Simulation summary

According to rVV10, SrCaBi4O8 in Cm has a Hill shear modulus of 19.34 GPa, a Young's modulus (Voigt–Reuss–Hill average) of 48.70 GPa, a max. Γ phonon freq. (computed cell) of 630.0 cm⁻¹, a mixing enthalpy with respect to C2/m SrBi2O4 and C2/m CaBi2O4 of 2.889 meV atom⁻¹ and a Hill-averaged Poisson ratio of 0.259. According to SevenNet-l3i5 (machine-learned potential), monoclinic La4Sc4SeS in #12 has a Hill shear modulus of 14.24 GPa, a Young's modulus (Voigt–Reuss–Hill average) of 38.53 GPa, a Hill-averaged Poisson ratio of 0.352, a speed of sound (longitudinal, polycrystalline) of 3.438 km/s, a transverse wave speed c_T in a polycrystalline solid of 1.641 km/s and a Debye temperature derived from elastic moduli of 184.1 K.